We ran revPBE+D3(BJ) on Cu6AlSn in Pmm2 (ε_[001] = +1.5%, uniaxial) and found that its DOS within ~0.2 eV of EF is 0.268 states/eV per atom.
When HfZrTiSe6 in P3m1 is calculated with revPBE (remark: doubtful), the DOS within ~0.2 eV of EF is 0.133 states/eV per atom.
When TiPdSi4 in Amm2 is calculated with DFT-LDA, the DOS within ~0.2 eV of EF is 0.608 states/eV per atom.
When hcp ruthenium in P63/mmc (-3.6% biaxial strain parallel to (11-20)) is calculated with DFT-LDA, the DOS within ~0.2 eV of EF is 0.725 states/eV per atom, the mean carrier speed at the Fermi energy is 7.018 10⁵ m/s, the energy relative to the unstrained structure is 88.64 meV/atom and the mean in-plane stress σ∥ (positive = tensile) is -30.68 GPa.
When VNbO4 in Cmmm is calculated with SCAN, the DOS within ~0.2 eV of EF is 0.385 states/eV per atom, the spin polarisation of the electronic states near the Fermi level is 83.15 % and the largest local spin magnetic moment μ_spin is 1.650 Bohr magnetons.
We ran WC on Ti2NCl in P-6m2 (lattice parameters set to Ti2NBr values) and found that its DOS within ~0.2 eV of EF is 0.706 states/eV per atom and its mean carrier speed at the Fermi energy is 2.236 10⁵ m/s.
We ran GGA-PBE on La2MnTiO6 in Fm-3m and found that its DOS within ~0.2 eV of EF is 0.297 states/eV per atom, its spin polarisation of the electronic states near the Fermi level is -97.42 % and its largest local spin magnetic moment μ_spin is 1.331 Bohr magnetons.
When SrAg2ZrSn2 in R3m (-1.6% biaxial strain parallel to (0001)) is calculated with TPSS, the DOS within ~0.2 eV of EF is 0.213 states/eV per atom.
We ran GGA-PBEsol on MoSi3C4 in P3m1 and found that its DOS within ~0.2 eV of EF is 0.260 states/eV per atom, its isotropic shear modulus μ (Hill approximation) is 90.74 GPa, its polycrystalline Young's modulus (Hill) is 239.5 GPa, its C11 is 390.2 GPa, its C12 is 144.1 GPa and its C13 is 113.6 GPa.
We ran optB88-vdW on YSc3P4 in R-3m and found that its DOS within ~0.2 eV of EF is 0.120 states/eV per atom.
We ran vdW-DF-C09 on TiPtAl2 in Pmc21 and found that its DOS within ~0.2 eV of EF is 0.740 states/eV per atom.
We ran GGA-PBEsol on Ba2NbSnO6 in P4/mmm (-0.75% biaxial strain in the (001) plane) (remark: doubtful) and found that its DOS within ~0.2 eV of EF is 0.257 states/eV per atom and its mean in-plane stress σ∥ (positive = tensile) is -1.737 GPa.
When VZr2CN2 in P3m1 (lattice parameters set to HfZr2CN2 values) is calculated with GGA-PBEsol, the DOS within ~0.2 eV of EF is 0.486 states/eV per atom.
We ran SCAN on IrPt3Si4 in Pm (-1.2% biaxial strain parallel to (010)) and found that its DOS within ~0.2 eV of EF is 0.212 states/eV per atom.
When TaWGe2 in R-3m is calculated with RPBE, the DOS within ~0.2 eV of EF is 0.848 states/eV per atom and the mean carrier speed at the Fermi energy is 3.797 10⁵ m/s.
When Nb3Mo3PtAl in R3 (ε_[0001] = -1%, uniaxial) is calculated with RPBE+SOC, the DOS within ~0.2 eV of EF is 1.160 states/eV per atom.